With r²SCAN+rVV10, we obtain for CsAuSe3 (space group C2/c) (at 300 K) a median phonon group velocity (heat-carrying modes, minimum-κ direction) of 0.90 km/s and a median phonon lifetime (heat-carrying modes, minimum-κ direction) of 6.2 ps. Calculations on NiC2O4 (space group P21/c) (at 600 K) with r²SCAN+U yield a median phonon group velocity (heat-carrying modes, minimum-κ direction) of 2.6 km/s and a median phonon lifetime (heat-carrying modes, minimum-κ direction) of 3.4 ps. With r²SCAN+rVV10, we obtain for CrSe2 (space group R3m, No. 160) (temperature: 300 K) a median phonon group velocity (heat-carrying modes, minimum-κ direction) of 1.3 km/s and a median phonon lifetime (heat-carrying modes, minimum-κ direction) of 87 ps. With DFT-r2SCAN, we obtain for CuAuSe2S2 (space group P2_1/m, No. 11) (temperature: 600 K) a median phonon group velocity (heat-carrying modes, minimum-κ direction) of 1.3 km/s and a median phonon lifetime (heat-carrying modes, minimum-κ direction) of 21 ps.